Computed values

1. amorphous InGaZnO4 with a low mass density of 5.24 g cm⁻³, O atom (bonded to 2 In and 1 Zn; 3.95 Å from the defect) at an O vacancy holding two H (charge +2; as one H on metal and a hydroxyl; the missing O was bonded to 2 Ga and 1 Zn; nearest metals Ga at 1.7 Å, Ga at 1.9 Å, In at 4.0 Å, Ga at 4.0 Å and Zn at 4.2 Å): r²SCAN (remark: such values missed their lab check; a learned potential made the glass) electric quadrupole coupling constant C_Q of the O-17 nucleus 5.37 MHz, quadrupole asymmetry parameter η 0.83
2. amorphous In-Ga-Zn oxide (In:Ga:Zn = 4:2:3), O atom (bonded to 2 In and 2 Zn at 2.04 to 2.18 Å), defect-free, quenched sample 5: r²SCAN (remark: such values missed their lab check; a learned potential made the glass) electric quadrupole coupling constant C_Q of the O-17 nucleus 2.48 MHz, quadrupole asymmetry parameter η 0.67